Computed values

Q: What does r2SCAN give for BaPdAlSi2 (I-4m2)?
A: The DOS at E_F is 0.27 per eV per atom.

Task: estimate the r2SCAN result for the barium nickel germanide BaNiGe (P2_13).
Answer: DOS at E_F 0.24 per eV per atom

Q: What does r2SCAN give for Pd6AuAl intermetallic (P4/mmm)?
A: The DOS at E_F is 0.88 per eV per atom.

Task: estimate the r2SCAN result for Fe5Co4 (I4/mmm).
Answer: DOS at E_F 0.43 per eV per atom

Q: What does r2SCAN give for Ti5Sn2As2 (Cmce)?
A: The DOS at E_F is 0.41 per eV per atom.

Task: estimate the r2SCAN+rVV10 result for SrCoGe (P4/nmm).
Answer: DOS at E_F 0.55 per eV per atom

Q: What does r2SCAN give for Y8Ge5S (I-4)?
A: The DOS at E_F is 0.54 per eV per atom.

Task: estimate the r2SCAN result for NpPt5Si (P4/mmm).
Answer: DOS at E_F 0.41 per eV per atom